Q: What does DFT-r2SCAN give for S_Si with additional H near the interface of HfO2/SiO2 on strained Si0.75Ge0.25(001) (strained to Si) (2.5 Å into the Si0.75Ge0.25 from interface 1, its upper (001) face against SiO2) (remark: one site in one model; includes a wider rearrangement of the stack; not checked against measurements)?
A: The energy change upon passivation, with atoms supplied by or released as H2 molecules and the Fermi energy at the center of the Si0.75Ge0.25 bandgap (negative when exothermic) is -0.47 eV.

Task: estimate the DFT-r2SCAN result for an arsenic vacancy with H added, close to the interface between Al2O3 and In-terminated InAs(001) (depth 2.0 Å in InAs from interface 1, upper cation-terminated InAs(001)/Al2O3 interface) (remark: one site in one model; a nearby site is lower; a lower state of another sort isn't counted; includes a wider rearrangement of the stack; the defect moves or rebonds away from this site; its depth differs with its charge; not checked against measurements).
Answer: energy change upon passivation, with atoms supplied by or released as H2 molecules and the Fermi energy at the center of the InAs bandgap (negative when exothermic) 0.56 eV

Task: estimate the DFT-HSE06 result for an O vacancy with added 2 H near the interface of Al-doped HfO2/SiO2 on Si(001) (0.5 Å into the amorphous SiO2 from interface 2, the first interface of SiO2 with HfO2) (remark: one site in one model; not checked against measurements).
Answer: reaction energy ΔE for passivation with a reservoir of H2 molecules (Fermi level in the middle of the silicon band gap, negative when exothermic) -0.16 eV

Q: What does HISS give for B on Si's site with added H near the interface of pseudomorphic Si0.75Ge0.25 on Si(001) (in the silicon, 0.7 Å away from interface 1) (remark: one site in one model; not checked against measurements)?
A: The energy change upon passivation, with atoms supplied by or released as H2 molecules and the Fermi energy at the center of the Si0.75Ge0.25 bandgap (negative when exothermic) is 0.56 eV.

Task: estimate the DFT-HSE06 result for P on C's site with added H near the interface of SiO2 on 4H-SiC(11-20) (2.1 Å into the 4H-SiC from interface 1) (remark: one site in one model; not checked against measurements).
Answer: reaction energy ΔE for passivation with H2 molecules as the atom reservoir (ΔE < 0 if exothermic, EF at midgap in 4H-SiC) -0.26 eV

Q: What does DFT-r2SCAN give for a Si vacancy with 3 added H atoms near the Si4O5N2/Si(001) interface (in the silicon, 1.0 Å away from interface 1) (remark: one site in one model; not checked against measurements)?
A: The reaction energy ΔE for passivation with a reservoir of H2 molecules (Fermi level in the middle of the silicon band gap, negative when exothermic) is -1.66 eV.

Task: estimate the HISS result for N on O's site with added H near the interface of amorphous Al2O3 on β-Ga2O3(-201) (depth 3.3 Å in β-Ga2O3 (from interface 1)) (remark: one site in one model; not checked against measurements).
Answer: passivation reaction energy (negative if exothermic) exchanging atoms with H2 molecules (Fermi level at mid-gap of β-Ga2O3) -2.27 eV

Task: estimate the DFT-r2SCAN result for N_Si with additional H near the SiO2/Si(001) interface of model 2 (in the silicon, 3.1 Å away from interface 1) (remark: one site in one model; not checked against measurements).
Answer: reaction energy ΔE for passivation with a reservoir of H2 molecules (Fermi level in the middle of the silicon band gap, negative when exothermic) -0.81 eV

Task: estimate the DFT-HSE06 result for Cu on Ga's site with added H near the interface of amorphous HfO2 on amorphous InGaZnO4 (3.1 Å into the amorphous InGaZnO4 from interface 1) (remark: one site in one model; not checked against measurements).
Answer: passivation reaction energy referenced to H2 molecules, with the Fermi level at mid-gap of amorphous InGaZnO4 (negative = exothermic) -2.75 eV

Q: What does DFT-HSE06 give for a Ge dangling bond with two Ge back bonds and one O back bond near the Ge(001)/GeO2 interface after H addition (in the germanium, 0.8 Å away from interface 1) (remark: one site in one model; a lower structure may be missing; not checked against measurements)?
A: The reaction energy ΔE for passivation with a reservoir of H2 molecules (Fermi level in the middle of the germanium band gap, negative when exothermic) is -0.60 eV.

Task: estimate the DFT-HSE06 result for an O vacancy with 2 H atoms added near the interface between HfO2 and Ge(001) (0.4 Å inside the amorphous HfO2 layer from interface 1, the top (001) Ge face) (remark: one site in one model; the passivant doesn't stay bonded at the defect; not checked against measurements).
Answer: reaction energy ΔE for passivation with a reservoir of H2 molecules (Fermi level in the middle of the germanium band gap, negative when exothermic) -1.54 eV

Task: estimate the DFT-r2SCAN result for C replacing O, plus added H, near the interface of an amorphous HfO2 layer on amorphous In3GaZn2O8 (distance from interface 2 into the amorphous In3GaZn2O8: 6.4 Å) (remark: one site in one model; includes a wider rearrangement of the stack; the passivant doesn't stay bonded at the defect; not checked against measurements).
Answer: passivation reaction energy referenced to H2 molecules, with the Fermi level at mid-gap of amorphous In3GaZn2O8 (negative = exothermic) -1.75 eV

Q: What does DFT-HSE06 give for P on Si's site with added H near the interface of pseudomorphic Si0.5Ge0.5 on Si(001) (in the silicon, 3.4 Å away from interface 1) (remark: one site in one model; the passivant doesn't stay bonded at the defect; its depth differs with its charge; not checked against measurements)?
A: The energy change upon passivation, with atoms supplied by or released as H2 molecules and the Fermi energy at the center of the Si0.5Ge0.5 bandgap (negative when exothermic) is 0.97 eV.

Q: What does DFT-r2SCAN give for a V_N–2H complex near the interface of Si3N4 on the polar GaN faces (depth 1.5 Å in a-Si3N4 from interface 1 with the Ga face (0001) of GaN) (remark: one site in one model; the defect moves or rebonds away from this site; not checked against measurements)?
A: The energy change upon passivation, with atoms supplied by or released as H2 molecules and the Fermi energy at the center of the GaN bandgap (negative when exothermic) is -1.19 eV.

Q: What does DFT-HSE06 give for an O vacancy with added H near the Al2O3/4H-SiC(0001) interface (0.8 Å into the a-Al2O3 from interface 1, (0001) Si face of 4H-SiC in contact with Al2O3) (remark: one site in one model; includes a wider rearrangement of the stack; not checked against measurements)?
A: The reaction energy ΔE for passivation with H2 molecules as the atom reservoir (ΔE < 0 if exothermic, EF at midgap in 4H-SiC) is -1.05 eV.

Q: What does HISS give for an O dangling bond (backed by one Si) with added H near the interface of amorphous SiO2 on monolayer MoS2 (0.7 Å into the amorphous SiO2 from interface 2) (remark: one site in one model; includes a wider rearrangement of the stack; a lower structure may be missing; the same calculation in HSE06 missed its lab check)?
A: The ΔE_pass vs. H2 molecules, Fermi level at the monolayer MoS2 midgap (exothermic < 0) is -2.61 eV.